With r2SCAN-D4//PBE0-D3(BJ), we obtain for the gas-phase reaction [LaBr3]2 → 2 LaBr3 (remark: not checked against measurements) a ΔH_diss(298 K) of 182.5 kJ/mol.